- hexagonal Ge<sub>2</sub>Sb<sub>2</sub>Te<sub>5</sub>: rev-vdW-DF2 ρ 6.296 g/cm^3, mean nearest-neighbour distance 3.002 Å, unit-cell edge length a 4.275 Å, unit-cell edge length c 17.11 Å, average distance from the Sb site to its 6 nearest neighbors 3.103 Å [expt.: density = 6.441 g/cm³ (trigonal, X-ray density), a = 4.225, c = 17.239 Å (hexagonal)]